First-principles data

Formula	Space group	experimental value	Method	Result
Cd-ZIF with CH3 at the 2-position and H at the 4- and 5-positions of the linker	-	-	our DFT code (PBE-D4)	bulk modulus 5.44 GPa; ε(0) 2.10; density ρ 0.923 g cm⁻³
CuScO2, doped with 10^17.5 cm⁻³ Mg, grown at 475 °C with anion share 0.55 and copper share 1	-	-	VASP (PBEsol with hybrid band edges)	acceptor level above the valence band maximum 0.256 eV
LaIrSi3	I4mm	-	DFT (r2SCAN)	net magnetic moment μ 0.0 Bohr magnetons per atom
SiC	No. 58	SiC (phase not stated): density = 3.17 g/cm³ (298 K, synthetic); SiC (β (cubic), F-43m): cohesive energy = 6.34 eV per atom	DFT (r2SCAN)	density ρ 3.18 g cm⁻³; ΔE vs. competing phases 40 meV/atom; cohesive energy 6.40 eV/atom
Mo7WNa16O32	No. 215	-	DFT (r2SCAN)	formation enthalpy -2.3 eV/atom
LaNi2Th2N5	Immm	-	DFT-PBEsol	formation enthalpy -1.1 eV/atom
CaKP	No. 129	-	r²SCAN+rVV10	formation enthalpy -1.0 eV/atom
PtPr	No. 63	-	DFT-PBEsol	cell volume per atom 24 Å³/atom